First-principles data

- wurtzite AlN with Mg on 12.5% of the cation sites and W on 4.17% of the cation sites, stress-free, one quasi-random Al40Mg6W2N48 cell, uniform polarization reversal through the layered hexagonal structure: r2SCAN+rVV10 (remark: not checked against measurements) switching barrier 136.5 meV per formula unit, energy of the reversed state relative to the start, with the dopants left in place 2.8 meV per formula unit, spontaneous polarization (half the charge switched along c) 126.1 μC/cm²
- polar orthorhombic (Pca21) HfO2 with Y on 3.12% of the cation sites and P on 3.12% of the cation sites, stress-free, one quasi-random Hf30YPO64 cell, uniform polarization reversal with the polar and spacer layers swapping roles: r2SCAN+rVV10 (remark: not checked against measurements; another path to the same state is lower) switching barrier 95.6 meV per formula unit
- Pca2₁ HfO2 with 12.5% Sc on cation sites, compensated by vacancies on 3.12% of O sites, (111) film, -2% biaxial strain, Hf28Sc4O62 SQS cell, homogeneous polarization switching with polar and spacer layers interchanged: r2SCAN+rVV10 (remark: not checked against measurements) switching barrier 76.5 meV per formula unit, energy of the reversed state relative to the start, with the dopants left in place 44.9 meV per formula unit, spontaneous polarization (half the charge switched along c) 50.9 μC/cm², spontaneous polarization (normal to the film) 30.4 μC/cm²
- beryllium- and zirconium-codoped wurtzite GaN, with 16.7% and 16.7% of cation sites occupied, respectively, σ = 0, Ga32Be8Zr8N48 SQS (one configuration), homogeneous P reversal, wurtzite → h-BN-like → inverted wurtzite: HSE06 on r2SCAN+rVV10 geometries (remark: not checked against measurements) switching barrier 287.8 meV per formula unit
- wurtzite AlN with Y on 33.3% of the cation sites, (0001) film at +1% biaxial strain, one quasi-random Al32Y16N48 cell, lowest unconstrained path found for polarization reversal in 48 formula units: DFT-PBEsol (remark: not checked against measurements) switching barrier 32.4 meV per formula unit
- polar orthorhombic (Pca21) HfO2 with Y on 12.5% of the cation sites and W on 6.25% of the cation sites, stress-free, one quasi-random Hf26Y4W2O64 cell, lowest unconstrained path found for polarization reversal in 32 formula units: DFT (LDA) (remark: not checked against measurements; the saddle is unconfirmed; its saddle is one of uniform reversal) switching barrier 34.2 meV per formula unit
- wurtzite AlN with Be on 16.7% of the cation sites and Si on 16.7% of the cation sites, stress-free, one quasi-random Al32Be8Si8N48 cell, lowest unconstrained path found for polarization reversal in 48 formula units: r2SCAN+rVV10 (remark: not checked against measurements) switching barrier 79.6 meV per formula unit
- polar orthorhombic (Pca21) HfO2 with Ca on 6.25% of the cation sites and compensating vacancies on 3.12% of the O sites, (001) film at +2% biaxial strain, one quasi-random Hf30Ca2O62 cell, uniform polarization reversal with oxygen crossing the cation planes, through Pbcm: r2SCAN+rVV10 (remark: not checked against measurements) switching barrier 156.4 meV per formula unit, energy of the reversed state relative to the start, with the dopants left in place 0.0 meV per formula unit, spontaneous polarization (half the charge switched along c) 66.9 μC/cm²
- wurtzite ZnS with Mg on 50% of the cation sites, stress-free, one quasi-random Zn24Mg24S48 cell, uniform polarization reversal through the layered hexagonal structure: DFT (LDA) (remark: not checked against measurements) switching barrier 188.7 meV per formula unit, energy of the reversed state relative to the start, with the dopants left in place 0.1 meV per formula unit
- beryllium- and germanium-codoped wurtzite AlN, with 16.7% and 16.7% of cation sites occupied, respectively, σ = 0, Al32Be8Ge8N48 SQS (one configuration), homogeneous P reversal, wurtzite → h-BN-like → inverted wurtzite: DFT-r2SCAN (remark: not checked against measurements) switching barrier 333.3 meV per formula unit, energy of the reversed state relative to the start, with the dopants left in place -0.7 meV per formula unit, spontaneous polarization (half the charge switched along c) 140.1 μC/cm²
- Hf0.5Zr0.5O2 in the polar orthorhombic Pca2_1 phase, (011) film, -1% biaxial strain, Hf16Zr16O64 SQS cell, homogeneous polarization switching via Pbcm with O crossing the cation planes: DFT (LDA) (remark: not checked against measurements) switching barrier 151.0 meV per formula unit, spontaneous polarization (half the charge switched along c) 66.1 μC/cm²
- polar o-phase HfO2 (Pca21, No. 29) with S at an anion-site fraction of 1.56%, Hf32O63S cell at zero stress, coherent polarization reversal in which polar layers become spacers and vice versa: HSE06 on r2SCAN+rVV10 geometries (remark: not checked against measurements; may be too low, as this method's own top may lie elsewhere) switching barrier 42.9 meV per formula unit